Computed values

Crystal	Case	Method	Remark	Result
Ge dangling bond back-bonded to three Ge atoms, plus added OH, near the HfO2/Ge(001) interface	distance from interface 1 0.4 Å, within Ge, upper (001) face adjoining HfO2	HISS	one site in one model; the site was built around H, so may be tight; a lower structure may be missing; the passivant also bonds to other atoms; includes a wider rearrangement of the stack; not checked against measurements	binding energy (positive if bound) relative to a free OH radical (charge 0 before and after) 3.40 eV; binding energy (positive if bound) relative to a free OH radical (Fermi level at the VBM of Ge) 3.40 eV; binding energy (positive if bound) relative to a free OH radical (Fermi level at mid-gap of Ge) 3.29 eV; binding energy (positive if bound) relative to a free OH radical (Fermi level at the CBM of Ge) 2.82 eV
As dangling bond (backed by two Ga and one As) with added OH near the interface of Al2O3 on As-terminated GaAs(001)	GaAs side of interface 2 with Al2O3 (lower GaAs(001) face, As-terminated), distance 1.2 Å	DFT (r2SCAN)	one site in one model; the site was built around H, so may be tight; a lower structure may be missing; the passivant doesn't stay bonded at the defect; the defect moves or rebonds away from this site; its depth differs with its charge; not checked against measurements	binding energy (positive if bound) relative to a free OH radical (Fermi level at the VBM of GaAs) 3.65 eV; binding energy (positive if bound) relative to a free OH radical (Fermi level at mid-gap of GaAs) 4.08 eV; binding energy (positive if bound) relative to a free OH radical (Fermi level at the CBM of GaAs) 4.51 eV